DFT results

With PBE, we obtain for orthorhombic Ge2HfTiO6 in Pmm2, no. 25 a formation enthalpy of -2.3 eV atom⁻¹. Calculations on monoclinic CdSnSi2O6 in C2/c, no. 15 (+2.4% (001) biaxial strain) with r2SCAN yield a conduction-band effective mass of 1.59 m0. Calculations on WMoO6 in P4mm with PBEsol yield a cell length a of 5.304 Å, a c-axis lattice parameter of 3.963 Å, a calculated density of 5.596 g/cc, an average distance from each atom to its closest neighbor of 1.817 Å and a distance from Mo to its farthest first-shell neighbor of 1.891 Å. Calculations on trigonal HfTa2C2Si in P3m1, no. 156 with r2SCAN (remark: doubtful: it includes the strain energy of another functional's geometry) yield a formation enthalpy of -0.6 eV atom⁻¹.